First-principles data

- TaFeGe(010) surface [Pnma, No. 62], film thickness 3.8 Å: PBEsol net spin moment 0.3 μB per atom
- BaRuP(101) surface [P4/nmm, No. 129], film thickness 14.9 Å: optB88-vdW WF 3.3 eV
- PbO₂(110) surface [C2/m, No. 12], film thickness 8.8 Å: HISS calculated Eg 1.9 eV [experiment: bulk PbO2 (β, P42/mnm): optical gap = 1.7 eV]
- Pd₂Pt [P-1, No. 2]: PBEsol+DMFT largest long-lived d-shell local moment in the paramagnetic state 0.087 μ_B, maximum instantaneous local moment of a d shell 0.743 μ_B, quasi-particle mass in units of the bare band mass 1.104
- Rh₃BSn(100) surface [P4/mbm, No. 127], film thickness 11.4 Å: r²SCAN γ_surf 1.7 J/m^2
- PbSn₅Se₆ [C2/m, No. 12], neutral argon interstitial, 36-atom host supercell: mBJ calculated largest energy gap near the Fermi level 0.378 eV, calculated energy of the lowest unoccupied state relative to the highest occupied state 0.378 eV
- Ca₂Pd₄SnGe₃ [P-4m2, No. 115], silicon incorporated on the germanium sublattice (4-fold site), sublattice concentration 1/12: MS1 DOS within ~0.4 eV of EF 0.468 states/eV per atom
- BiSb₃Te₆ [C2, No. 5], selenium incorporated on the tellurium sublattice (site 3 of 6), sublattice concentration 1/18: r²SCAN DOS within ~0.4 eV of EF 0.534 states/eV per atom
- AgSbO₃ [C2/m, No. 12], neutral hydrogen interstitial, 30-atom host supercell: r²SCAN maximum displacement of a host atom from its unrelaxed position 0.376 Å
- Sn3Si3N8 [Pm]: PBEsol electron effective mass m* 0.29 m_e
- Hf₂InC(11-20) surface [R3m, No. 160], film thickness 4.9 Å: r²SCAN WF 3.7 eV
- Sc₃IrGa₅ [P31m, No. 157], neutral vacancy on the gallium sublattice (12-fold site), 27-atom host supercell: r²SCAN mean outward displacement of first-shell atoms from the defect site -0.018 Å, maximum displacement of a host atom from its unrelaxed position 0.113 Å
- MgZnS2 [P3m1], (11-20) surface, 3.9 Å film: PBEsol+D3 conduction band minimum below the vacuum level 3.2 eV
- Na2MgSnSe4 [I-4], (100) surface, 10.3 Å film: HSE06 conduction band minimum below the vacuum level 3.8 eV
- Ti₂Pt₂SSe₇ [P3m1, No. 156], antimony incorporated on the selenium sublattice (site 6 of 7), sublattice concentration 1/21: HSE06+D3(BJ) substitutional energy 1.8 eV
- Y5Bi4Se [I4/m]: PBEsol DOS within ~0.4 eV of EF 0.270 states/eV per atom
- Ba₂Ir₂BGe₂(010) surface [C2/m, No. 12], film thickness 4.3 Å: PBEsol γ_surf 1.1 J/m^2
- PtPdSn₄ [P4/mmm, No. 123], silver incorporated on the platinum sublattice, sublattice concentration 1/4: PET-OMat-S (machine-learned potential) substitutional energy 1.6 eV
- Ti₃Pt₂Zn [Pmma, No. 51], hafnium incorporated on the titanium sublattice (next to 4 Pt, 4 Ti and 4 Zn), sublattice concentration 1/12: optB86b-vdW (remark: doubtful: it includes the strain energy of another functional's geometry) substitutional energy 0.2 eV
- Bi₃Sb₂Te₂(100) surface [C2/m, No. 12], film thickness 21.6 Å: LDA DOS within ~0.2 eV of EF 0.324 states/eV per atom
- Hf2CrN3 [Immm], neutral B interstitial, 30-atom cell: PBEsol maximum displacement of a host atom from its unrelaxed position 0.659 Å
- Co₆Ga₅Al [Cmmm, No. 65]: PET-OMat-S (machine-learned potential) (remark: without LO-TO splitting) maximum zone-center phonon frequency (no LO-TO splitting) 321 cm⁻¹
- Cu2ZnSiO4 [C2/m], F substituting for O (4-fold site), 1 in 16: PBEsol substitutional energy 1.0 eV
- Ta₂WPt [Ama2, No. 40]: HSE06 (remark: doubtful: it includes the strain energy of another functional's geometry) E_mix (ref. W₃Pt and Ta₃Pt, both Pm-3n) -18.62 meV per atom
- La₂YBiTe₂ [C2, No. 5]: PBEsol volume 32 Å3/atom
- ZrSnSe₄ [Pmn2₁, No. 31]: r2SCAN+D3(BJ) volume 26 Å3/atom
- LaPtSn [P31m, No. 157], neutral vacancy on the platinum sublattice (next to 3 La and 6 Sn), 27-atom cell, μi = μi(pure element): r²SCAN E_f 2.4 eV
- YbBr2 [Pnnm], (001) surface, 10.6 Å film: SCAN+rVV10 (remark: 4f levels left out) IP 6.8 eV
- WRh₅ [P-62m, No. 189], neutral vacancy on the tungsten sublattice, 36-atom host supercell: HISS DOS within ~0.4 eV of EF 0.759 states/eV per atom
- Pd₇AlGe₂ [I4/mmm, No. 139]: HSE06 (remark: doubtful: it includes the strain energy of another functional's geometry) ΔHf -0.7 eV per atom
- Mg₂In₉Ga [P4/mmm, No. 123]: r²SCAN DOS within ~0.4 eV of EF 0.390 states/eV per atom
- TiPt3Ag2 [P2/m]: PBEsol+DMFT largest long-lived d-shell local moment in the paramagnetic state 0.100 μ_B, maximum instantaneous local moment of a d shell 1.550 μ_B, quasi-particle mass in units of the bare band mass 1.061